First-principles data

Within a learned potential, at 300 K with vibrations, on a structure that the potential relaxed and DFT didn't, Ni4BeB4 (C2/c) is found to have a V(300 K) from an ML potential including phonons of 7.94 A^3/atom.
Within r2SCAN+rVV10, Bi₂Pt₃Rb (I4/mmm, no. 139) is found to have a mean atomic volume of 27.3 A^3/atom.
Within DFT-r2SCAN, Cr2N (P-31m) is found to have a net spin moment of 0.00 μ_B/atom.
PbPt₂ (I4̄2d, no. 122) was studied in r2SCAN+rVV10, where its net spin moment equals 0.00 μ_B/atom.
Rb₂Ge₂O₅ (R32, no. 155) (gap: G0W0) was studied in the Bethe-Salpeter equation (on r2SCAN's bands), where its Eb^BSE (lowest singlet exciton) equals 1.199 eV, its first bright exciton energy above S1 equals 0.000 meV, its energy difference ΔE between the first non-dark singlet state and the lowest singlet state equals 0.000 meV, its total oscillator strength density of the lowest-lying bright exciton equals 0.71 per nm³, its oscillator strength f of the lowest-energy bright exciton, maximized over light polarization equals 1.1 per nm³ and its singlet–triplet energy gap ΔEST equals 296.9 meV.
Within DFT-HSE06, VCuO₃ (R3c, no. 161) is found to have a computed energy gap of 1.37 eV.
Measurements on SeO2 (downeyite, P42/mbc) find a density of 4.161 g/cm³ (X-ray). Within DFT-r2SCAN, SeO2 (Pmc21) is found to have a density of 4.16 g cm⁻³ and a cohesive energy Ec of 3.43 eV per atom.
Within DFT-r2SCAN, PbAuRa₂ (Fm3̄m, no. 225) is found to have a mean atomic volume of 39.2 A^3/atom.
Rh₂RuH₈ (P4/mmm, no. 123) was studied in DFT-r2SCAN, where its mean atomic volume equals 6.6 A^3/atom.
Within r2SCAN, of the electrons alone, at long wavelengths, KB2F7 (C2) is found to have a birefringence δ of 0.018 and an index of refraction (n) of 1.321.
Within r2SCAN, at 300 K with vibrations, ReScB₂ (Pnma, no. 62) is found to have a vibrationally corrected r²SCAN volume at 300 K of 11.55 A^3/atom.
Tl₆LuLi (Fm3̄m, no. 225) was studied in DFT-r2SCAN, where its mean atomic volume equals 26.1 A^3/atom.
Within DFT-r2SCAN, ZrZn (Pm-3m) is found to have a density of 7.09 g cm⁻³, an energy relative to the most stable decomposition products of -30 meV per atom, a cohesive energy Ec of 3.90 eV per atom and a total density of states (TDOS) at EF of 0.16 per eV per atom.
Nb₄TaHf (P3̄m1, no. 164) was studied in DFT-r2SCAN, where its density equals 10.86 g cm⁻³, its energy relative to the most stable decomposition products equals 39 meV per atom and its total density of states (TDOS) at EF equals 1.31 per eV per atom.
Mn₂SrP₂ (P3̄m1, no. 164) was studied in r2SCAN+rVV10, where its mean atomic volume equals 20.9 A^3/atom.
Within r2SCAN+U, MoLi₄O₅ (P1̄, no. 2) is found to have a net spin moment of 0.00 μ_B/atom.
Within DFT-r2SCAN, AlNaSi₃O₈ (C2, no. 5) is found to have a net spin moment of 0.00 μ_B/atom.
Al₃Mo₂Zr₃B (Cmcm, no. 63) was studied in DFT-r2SCAN, where its mean atomic volume equals 16.6 A^3/atom.
Within full matrix elements in PBEsol, on HSE06's bands, Zn₂BiLi₃O₆ (C2/m, no. 12) is found to have an electron mobility calculated with full electron–phonon matrix elements of 86 cm²/(V s).
Within DFT-r2SCAN, laitakarite (Bi₄Se₃) is found to have an electron conductivity effective mass m*c (n = 10²⁰ cm⁻³, T = 300 K) of 0.15 m_0, a transport effective mass of holes for p = 10²⁰ cm⁻³ at 300 K of 0.26 m_0, a two-signed thermoelectric power at T = 300 K of 0 uV/K, a Nv*K* for electrons (n = 10²⁰ cm⁻³, T = 300 K) of 11.1 and a Nv*K* for holes (p = 10²⁰ cm⁻³, T = 300 K) of 0.4.
As measured, AlNaSiO4 (phase not stated) has a formation enthalpy of -2094.7 kJ/mol (298 K). AlNaSiO₄ (I4̄, no. 82) was studied in DFT-PBEsol, where its formation energy from the elements equals -2.75 eV per atom.
potassium trifluorostannate(II) (KSnF₃) (Pnma, no. 62) was studied in the Bethe-Salpeter equation (on r2SCAN's bands), where its Eb^BSE (lowest singlet exciton) equals 1.055 eV, its first bright exciton energy above S1 equals 52 meV, its energy difference ΔE between the first non-dark singlet state and the lowest singlet state equals 52 meV, its total oscillator strength density of the lowest-lying bright exciton equals 4.36 per nm³, its oscillator strength f of the lowest-energy bright exciton, maximized over light polarization equals 13.1 per nm³ and its singlet–triplet energy gap ΔEST equals 961.8 meV.
TiIrGa (F-43m) was studied in DFT-r2SCAN, where its density equals 9.76 g cm⁻³, its energy relative to the most stable decomposition products equals 248 meV per atom, its cohesive energy Ec equals 5.50 eV per atom and its total density of states (TDOS) at EF equals 1.10 per eV per atom.
PdTeIBr (P1̄, no. 2) was studied in r2SCAN+rVV10, where its density equals 6.32 g cm⁻³, its energy relative to the most stable decomposition products equals 7 meV per atom and its cohesive energy Ec equals 2.83 eV per atom.